Computed values

Task: estimate the r2SCAN result for tetragonal ScCu₂Si₂ (No. 139).
Answer: colour parameter L* 77, colour parameter a* 1, CIE 1976 b* coordinate 2 and CIELAB chroma C* 2